First-principles data

[a fit to the RPA's screening (on r²SCAN's bands)] monoclinic arsenic tritelluride: inverse range of the screening = 1.18 Å⁻¹
[a fit to the RPA's screening (on r²SCAN's bands)] K3AlF6 (potassium hexafluoroaluminate) (space group Fm-3m): inverse range of the screening = 1.47 Å⁻¹